Crystal; Case; Theory; Result
gaseous GeF(OH)3; name: fluorotrihydroxygermane; ωB97M-V//ωB97X-D3(BJ); "Ge(4s) character of the attached electron's orbital at the anion's equilibrium geometry 30 %; O(2p) character of the attached electron's orbital at the anion's equilibrium geometry 26 %; Ge(4p) character of the attached electron's orbital at the anion's equilibrium geometry 23 %; F(2p) character of the attached electron's orbital at the anion's equilibrium geometry 9 %; proportion of the added electron's orbital lying outside the occupied shells of the free atoms at the optimized anion geometry 7 %; rms radius of the added electron's orbital at the anion equilibrium geometry 1.8 angstrom"
gaseous GeF4(NMe3); name: tetrafluoro(trimethylamine)germanium; ωB97M-V//ωB97X-D3(BJ); "Ge(4s) character of the attached electron's orbital at the anion's equilibrium geometry 37 %; F(2p) character of the attached electron's orbital at the anion's equilibrium geometry 29 %; Ge(4p) character of the attached electron's orbital at the anion's equilibrium geometry 17 %; N(2p) character of the attached electron's orbital at the anion's equilibrium geometry 6 %; proportion of the added electron's orbital lying outside the occupied shells of the free atoms at the optimized anion geometry 6 %; rms radius of the added electron's orbital at the anion equilibrium geometry 1.9 angstrom"